According to LDA, VAu₂ (I4/mmm) (remark: not the ground state) has a density of states within about 0.2 eV of the Fermi level of 1.079 states/eV per atom, a mean Fermi velocity of 1.994 10⁵ m/s, a spin polarisation near the Fermi level of 66.60 % and a largest spin moment on one atom of 1.236 μB.

According to r²SCAN, V₂NbC₂ (C2/c) has a density of states within about 0.2 eV of the Fermi level of 0.518 states/eV per atom.

According to r²SCAN, NbZrGe₂As₂ (P4mm) has a density of states within about 0.2 eV of the Fermi level of 0.244 states/eV per atom, a shear modulus (Hill average) of 82.47 GPa, a Young's modulus (Hill average) of 204.7 GPa, an elastic constant C11 of 245.7 GPa, an elastic constant C12 of 75.22 GPa and an elastic constant C13 of 64.65 GPa.

According to rev-vdW-DF2, ZrRhPdAu (Pmmm) (+1.6% uniaxial strain along [010]) has a density of states within about 0.2 eV of the Fermi level of 0.213 states/eV per atom, a mean Fermi velocity of 3.506 10⁵ m/s, an energy relative to the unstrained cell of 2.388 meV/atom and a uniaxial stress, positive in tension of 2.910 GPa.

According to r2SCAN+D4, CuO (P4₂/mmc) has a density of states within about 0.2 eV of the Fermi level of 0.552 states/eV per atom and a mean Fermi velocity of 2.971 10⁵ m/s.

According to r²SCAN, In₂B₃P₂Sb₃ (Imm2) (remark: doubtful) has a density of states within about 0.2 eV of the Fermi level of 0.152 states/eV per atom.

According to PBEsol, AuAg₂Zn (P4/mmm) has a density of states within about 0.2 eV of the Fermi level of 0.286 states/eV per atom, a mean Fermi velocity of 11.18 10⁵ m/s, a shear modulus (Hill average) of 32.38 GPa, a Young's modulus (Hill average) of 89.69 GPa, an elastic constant C11 of 152.5 GPa and an elastic constant C12 of 125.1 GPa.

At the optB86b-vdW level, AuSbAs (P3m1) shows a density of states within about 0.2 eV of the Fermi level of 0.470 states/eV per atom.

At the BEEF-vdW level, LaScPt₂ (Amm2) (on the lattice of LaYPt2) shows a density of states within about 0.2 eV of the Fermi level of 0.809 states/eV per atom and a mean Fermi velocity of 3.633 10⁵ m/s.

At the LDA level, LaHgS₂ (Pmma) shows a density of states within about 0.2 eV of the Fermi level of 0.617 states/eV per atom.

At the r²SCAN level, GaAlAsN (P3m1) shows a density of states within about 0.2 eV of the Fermi level of 0.065 states/eV per atom.

According to PBEsol, MgAu₂ZnSn (P3m1) (remark: doubtful) has a density of states within about 0.2 eV of the Fermi level of 0.249 states/eV per atom.